First-principles data

Compound, Symmetry, Case, Theory, Result
ordered MgHf0.5Zr0.5O3, P4/mmm, -, DFT (PBEsol), calculated direct band gap 1.091 eV
FeCoB2, I-4m2, +0.5% uniaxial strain along [100], DFT (PBEsol), net spin moment 0.4 Bohr magnetons per atom
AuCu3Sn4, P2/m, "+1.5% biaxial strain in the (001) plane, other dimensions held", MACE-MPA-0 (machine-learned potential), total energy per atom referenced to zero strain 4.248 meV/atom; average in-plane stress (σxx + σyy)/2 (tensile > 0) 2.123 GPa
FePdNi, Imm2, -, DFT (PBEsol), a-axis lattice constant 2.627 angstrom; cell parameter along the b axis 3.501 angstrom; cell length c 7.978 angstrom; volumetric mass density 9.998 g cm⁻³; mean NN distance 2.527 angstrom; minimum distance from Fe to its nearest neighbors 2.495 angstrom
SnSi2, Imm2, +1.12% shear strain between [010] and [001], PBE0@PBE, calculated band gap Eg 1.4 eV
GeSiO4, P321, "+2% biaxial strain in the (0001) plane, other dimensions held", DFT (PBEsol), total energy per atom referenced to zero strain 2.612 meV/atom; average in-plane stress (σxx + σyy)/2 (tensile > 0) 1.327 GPa
In3P2As, P3m1, "+1.5% biaxial strain in the (0001) plane, other dimensions held", SCAN, calculated direct band gap 0.394 eV
Au2Ta2P3Cl3, Amm2, on the lattice of Ag2Ta2P3Cl3, WC, N(E) within ~0.2 eV of EF 0.476 states/eV per atom